{"compound": "alpha-SrSi2", "system": "-4.5% (111) biaxial strain, out-of-plane dimension fixed", "method": "PET-OMat-S (machine-learned potential)", "remark": "without LO-TO splitting", "highest-frequency Γ mode without LO–TO splitting [cm⁻¹]": 468}
{"compound": "tetragonal WReO6", "space_group": "P4/mmm", "method": "PET-OMat-S (machine-learned potential)", "remark": "without LO-TO splitting", "highest-frequency Γ mode without LO–TO splitting [cm⁻¹]": 884}
{"compound": "VAlO3", "space_group": "R32", "method": "MACE-MPA-0 (machine-learned potential)", "remark": "without LO-TO splitting", "highest-frequency Γ mode without LO–TO splitting [cm⁻¹]": 705}
{"compound": "monoclinic ScYTa2O8", "space_group": "C2", "method": "SevenNet-l3i5+D3(BJ) (machine-learned potential)", "remark": "without LO-TO splitting", "highest-frequency Γ mode without LO–TO splitting [cm⁻¹]": 801}
{"compound": "tetragonal Li2TiWO6", "space_group": "P4/m", "method": "PBEsol", "remark": "without LO-TO splitting", "highest-frequency Γ mode without LO–TO splitting [cm⁻¹]": 880}
{"compound": "monoclinic Ga4SbP3As2", "space_group": "Cm", "method": "PET-OMAD-S (machine-learned potential)", "remark": "without LO-TO splitting", "highest-frequency Γ mode without LO–TO splitting [cm⁻¹]": 366}
{"compound": "orthorhombic Na2PtO2", "space_group": "Immm", "system": "(001) biaxial strain, ε = -2.4%", "method": "PET-OMAD-S (machine-learned potential)", "remark": "without LO-TO splitting", "highest-frequency Γ mode without LO–TO splitting [cm⁻¹]": 583}
{"compound": "L12 Ni3Pd", "space_group": "Pm-3m", "method": "PBEsol", "remark": "without LO-TO splitting", "highest-frequency Γ mode without LO–TO splitting [cm⁻¹]": 275}